DFT results

Calculations on Ta3Ru5B2 in P4/mbm, No. 127 with rev-vdW-DF2 yield an electronic DOS in a window of about ±0.4 eV centered on the Fermi energy of 0.256 states/eV per atom. With DFT-PBE, we obtain for Pt10HgPbSi2 in Pmmm, No. 47 (remark: doubtful) an electronic DOS in a window of about ±0.4 eV centered on the Fermi energy of 0.426 states/eV per atom. With DFT-r2SCAN, we obtain for a Cu_Pd center in palladium in Fm-3m, No. 225 (6.25% Cu) (remark: doubtful) an electronic DOS in a window of about ±0.4 eV centered on the Fermi energy of 1.441 states/eV per atom. Calculations on a Sn_Sb center (site 2 of 3) in In6PSb5 in P-3m1, No. 164 (6.67% Sn) with SCAN (remark: doubtful: the k-mesh, or the interpolation on it, may be too coarse) yield an electronic DOS in a window of about ±0.4 eV centered on the Fermi energy of 0.515 states/eV per atom. Calculations on a Mn_Fe center in FeCo2B in Pnma, No. 62 (25% Mn) with DFT (LDA) yield an electronic DOS in a window of about ±0.4 eV centered on the Fermi energy of 1.041 states/eV per atom, a spin polarization around the Fermi energy of -34.54 %, a net spin magnetic moment per cell of 17.11 μB and a maximum local spin moment of 2.326 μB. Calculations on a neutral Ti_i center in TiMoS4 in P-6m2, No. 187 (24-atom cell) with GFN1-xTB (tight binding) (remark: doubtful: it relaxed to a cell whose proportions differ from the given one's by over 8%) yield an electronic DOS in a window of about ±0.4 eV centered on the Fermi energy of 0.751 states/eV per atom. Calculations on a P_Se center in a sheet of hafnium(IV) selenide (5.56% P) with DFT-PBE yield an electronic DOS in a window of about ±0.4 eV centered on the Fermi energy of 0.219 states/eV per atom. Calculations on a Co_Ni center (site 2 of 3) in Ni3PtSi4 in Pm, No. 6 (1 in 12) with DFT-PBEsol yield an electronic DOS in a window of about ±0.4 eV centered on the Fermi energy of 0.278 states/eV per atom. Calculations on a W_Ti center (site 3 of 3) in HfTi5N6 in P2/m, No. 10 (20% W) with DFT-PBEsol yield an electronic DOS in a window of about ±0.4 eV centered on the Fermi energy of 0.388 states/eV per atom. With rev-vdW-DF2, we obtain for Nb2Se3Te in P3m1 (remark: doubtful: the average over energy may be far from the value at the Fermi level itself, and can even change the other way) an electronic DOS in a window of about ±0.4 eV centered on the Fermi energy of 0.728 states/eV per atom. Calculations on a neutral Pb-on-Ru antisite in RuPdZnPb in P4mm (32-atom cell) with DFT-PBEsol yield an electronic DOS in a window of about ±0.4 eV centered on the Fermi energy of 0.518 states/eV per atom. With DFT (LDA), we obtain for a Cs_Ba center (site 1 of 2) in BaNbO3 in P63/mmc, No. 194 (1 in 6) an electronic DOS in a window of about ±0.4 eV centered on the Fermi energy of 0.242 states/eV per atom. Calculations on a S_As center (next to 3 Al and 1 Ga) in GaAlNAs in Pm, No. 6 (12.5% S) with DFT-PBE yield an electronic DOS in a window of about ±0.4 eV centered on the Fermi energy of 0.078 states/eV per atom. With r2SCAN+D3(BJ)-ATM, we obtain for Mo3Al8 in C2/m, No. 12 an electronic DOS in a window of about ±0.4 eV centered on the Fermi energy of 0.161 states/eV per atom. Calculations on Ta4Nb2CN5 in Pm with DFT-PBEsol yield an electronic DOS in a window of about ±0.4 eV centered on the Fermi energy of 0.133 states/eV per atom. With DFT-PBE, we obtain for a Cd_Sb center (7-fold site) in trimolybdenum heptaantimonide in Im-3m, No. 229 (7.14% Cd) (remark: doubtful: the average over energy may be far from the value at the Fermi level itself, and can even change the other way) an electronic DOS in a window of about ±0.4 eV centered on the Fermi energy of 0.648 states/eV per atom. With DFT (LDA), we obtain for a Cl_Se center in a sheet of NbWS3Se (25% Cl) an electronic DOS in a window of about ±0.4 eV centered on the Fermi energy of 0.406 states/eV per atom. With DFT-r2SCAN, we obtain for a neutral W vacancy (next to 1 Ge and 9 Si) in W4Ge3Si5 in Amm2 (24-atom cell) an electronic DOS in a window of about ±0.4 eV centered on the Fermi energy of 0.204 states/eV per atom. Calculations on a neutral Hf vacancy (next to 6 N) in Hf3CN2 in P-3m1 (24-atom cell) with DFT-r2SCAN yield an electronic DOS in a window of about ±0.4 eV centered on the Fermi energy of 0.159 states/eV per atom. With DFT-r2SCAN, we obtain for a Sr_Ba center in BaCuZnAs2 in I-4m2, No. 119 (1 in 5) an electronic DOS in a window of about ±0.4 eV centered on the Fermi energy of 0.393 states/eV per atom. With DFT-r2SCAN, we obtain for NiAsSe in P213, No. 198 an electronic DOS in a window of about ±0.4 eV centered on the Fermi energy of 0.484 states/eV per atom. With DFT (LDA), we obtain for YTi2Ga4 in I4/mmm, No. 139 an electronic DOS in a window of about ±0.4 eV centered on the Fermi energy of 0.775 states/eV per atom. Calculations on Pd2AgSn2 in P3m1 with DFT-PBEsol yield an electronic DOS in a window of about ±0.4 eV centered on the Fermi energy of 0.315 states/eV per atom. With DFT-PBEsol, we obtain for a C_As center (site 1 of 2) in In4NAs2Sb in Pmm2, No. 25 (25% C) an electronic DOS in a window of about ±0.4 eV centered on the Fermi energy of 0.213 states/eV per atom.